Computed values

We ran harmonic transition-state theory on rev-vdW-DF2 on acac_ad + HCOOH_ad → Hacac_ad + HCOO_ad on the (0001) surface of Ru (Hacac: acetylacetone (enol), acac: acetylacetonate) (remark: this method missed its lab check on barriers) and found that its 200 °C forward rate constant per site at unit coverages, log10(k/s⁻¹) is 13.0, its 300 °C forward rate constant per site at unit coverages, log10(k/s⁻¹) is 13.1, its 400 °C forward rate constant per site at unit coverages, log10(k/s⁻¹) is 13.0 and its base-10 logarithm of the per-site reverse rate constant in s⁻¹ at 300 °C and unit coverages is 9.5.